DFT results

Q: What does PBEsol give for TaNb₂MoCo₈ (P3m1, trigonal) (remark: doubtful)?
A: The atomic volume is 12 Å3/atom.